Calculations on Pd8Al21 (space group I41/a) with r2SCAN meta-GGA yield an elastic constant (C16) of 3.5 GPa.
Calculations on Sc3Sb (space group Pmmn) with r2SCAN meta-GGA yield a sizes of spin moments (with spin-orbit coupling, Sc) of 0.22 μB.
Calculations on MnCu7 (space group Fm-3m) with r2SCAN meta-GGA yield a log moment slope with log volume of 0.37 and a hydrostatic bulk modulus of 148 GPa.
With r2SCAN meta-GGA, we obtain for LaNi2Al5 (space group Immm) a volume of 17.0 Å³/atom.
Calculations on Cd3In2Se6 (space group R3) with r2SCAN+rVV10 yield an electrons per atom (filled shells, Cd 4d) of 10, a band centre from the valence band top (filled shells, Cd 4d) of -7.79 eV, an electrons per atom (filled shells, In 5s) of 1.0, a band centre from the valence band top (filled shells, In 5s) of -5.94 eV, an electrons per atom (filled shells, In 5p) of 1.6 and an electrons per atom (filled shells, Se 4p) of 4.8.
With r2SCAN+rVV10 shifted to the HSE06 gap, we obtain for C7H10O6 (space group P21) a refractive index at long wavelengths of 1.59, an electronic permittivity of 2.53, a refractive index at 589 nm of 1.60, a birefringence at long wavelengths of 0.097, a birefringence at 589 nm of 0.103 and a Abbe number of 69.
With r2SCAN meta-GGA, we obtain for Ta4Nb3Pt (space group P4/mmm) a colour CIELAB (L*) of 82, a colour CIELAB (a*) of 0.00, a colour CIELAB (b*) of 4 and a colour CIELAB (C*) of 4.
Calculations on CsCuAuS2 (space group Cmme) with r2SCAN+rVV10 yield a sizes of spin moments (with spin-orbit coupling, Cu) of 0.27 μB.
With r2SCAN meta-GGA, we obtain for Tl2PbCuF6 (space group P-1) a sizes of spin moments (with spin-orbit coupling, Cu) of 0.75 μB.
With r2SCAN meta-GGA, we obtain for Ti2Ni5Ir (space group Pbam) a states at Fermi level with spin-orbit coupling of 0.55 per eV per atom and a cohesive energy with spin-orbit coupling of 5.33 eV/atom.
Calculations on KEu2Br6 (space group P-31m) with r2SCAN+rVV10 yield a formation energy of -2.10 eV/atom.
Calculations on Sc6SiTe3Se2 (space group C2/m) with r2SCAN meta-GGA yield a mean Bader charge (Sc) of 1.56 e, a mean Bader charge (Si) of -2.25 e, a mean Bader charge (Te) of -1.35 e and a mean Bader charge (Se) of -1.54 e.
Calculations on CaMg2ZnF8 (space group Cmmm) with r2SCAN meta-GGA yield an elastic constant (C44) of 26.5 GPa, an elastic constant (C55) of 52.6 GPa and an elastic constant (C66) of 15.8 GPa.
Calculations on Rh2AuSn2 (space group P4/mbm) with r2SCAN meta-GGA yield a volume of 17.6 Å³/atom.
With r2SCAN meta-GGA, we obtain for HfTiNi2Ge4 (space group P4mm) a calculated band gap with spin-orbit coupling of 0.00 eV.
With r2SCAN meta-GGA, we obtain for HfMnSb2 (space group P-3m1) a bulk modulus of 68 GPa.